Calculated properties

- BaCaS$_{3}$Zn (Cmcm), Ca$_{i}^{0}$, 36-atom cell: HISS computed width of the largest electronic gap close to E$_{F}$ 3.136 eV, largest atomic spin magnetic moment 0.054 μ_B
- MgSb$_{2}$Sn (I$\bar{4}$2d), Cu$_{Mg}$, 1 in 10: OFR2 computed width of the largest electronic gap close to E$_{F}$ 0.398 eV, computed electronic gap between occupied and empty levels 0.000 eV
- KCaCl3 (Cmcm): DD-r2SCANH (remark: doubtful: the step to a band edge, which was taken from another method's bands, may not hold here) computed width of the largest electronic gap close to E$_{F}$ 8.814 eV, computed electronic gap between occupied and empty levels 8.814 eV
- Hf$_{2}$O$_{6}$PbSr (Imm2): DFT-HSE06 computed width of the largest electronic gap close to E$_{F}$ 4.692 eV, computed electronic gap between occupied and empty levels 4.692 eV
- BGa$_{4}$In$_{2}$P$_{7}$ (Cm): r2SCAN+D3(BJ) computed width of the largest electronic gap close to E$_{F}$ 0.985 eV, computed electronic gap between occupied and empty levels 0.985 eV
- AlO$_{6}$Sc$_{2}$V (R3), Ge$_{Al}$, 1 in 4: HSEsol (remark: doubtful) computed width of the largest electronic gap close to E$_{F}$ 1.617 eV
- Ag$_{2}$MgSnTe$_{4}$ (I$\bar{4}$): optB88-vdW computed width of the largest electronic gap close to E$_{F}$ 0.242 eV, computed electronic gap between occupied and empty levels 0.242 eV
- Al$_{4}$GeO$_{10}$Ti (Amm2), Si$_{Al}$ (site 2 of 2), 12.5% Si: DFT-HSE06 computed width of the largest electronic gap close to E$_{F}$ 3.674 eV, computed electronic gap between occupied and empty levels 1.233 eV, total magnetic moment per cell 1 μ_B, largest atomic spin magnetic moment 0.849 μ_B
- O1-nickel(IV) oxide: HISS computed width of the largest electronic gap close to E$_{F}$ 3.093 eV, computed electronic gap between occupied and empty levels 3.093 eV
- Ag3AsS4 (Pmn21), Na substituting for Ag (site 2 of 2), 1 in 12: evGW0@r2SCAN computed width of the largest electronic gap close to E$_{F}$ 1.503 eV, computed electronic gap between occupied and empty levels 1.503 eV
- gallium(I) chloride (C2/m), Cl$_{Ga}^{0}$, 32-atom cell: B3LYP (remark: doubtful) computed width of the largest electronic gap close to E$_{F}$ 0.523 eV, total magnetic moment per cell 0.000 μ_B
- Al$_{4}$AsInP$_{4}$ (Imm2): HISS computed width of the largest electronic gap close to E$_{F}$ 2.201 eV, computed electronic gap between occupied and empty levels 2.201 eV
- RbS$_{2}$Sb (P$\bar{1}$): DSH computed width of the largest electronic gap close to E$_{F}$ 3.282 eV, computed electronic gap between occupied and empty levels 3.282 eV
- Ge2Si9C (Cm), neutral Si-on-Ge antisite (site 1 of 2), 48-atom cell: DD-PBE0 computed width of the largest electronic gap close to E$_{F}$ 0.777 eV, computed electronic gap between occupied and empty levels 0.777 eV
- HgZnSeTe (R3m), neutral Zn-on-Hg antisite (next to 3 Se and 1 Te), 32-atom cell: N12-SX computed width of the largest electronic gap close to E$_{F}$ 0.649 eV, computed electronic gap between occupied and empty levels 0.649 eV
- Bi$_{2}$Ge$_{3}$O$_{9}$ (P6$_{3}$/m), Sc$_{Bi}$, 1 in 4: M06-2X computed width of the largest electronic gap close to E$_{F}$ 7.496 eV, computed electronic gap between occupied and empty levels 7.496 eV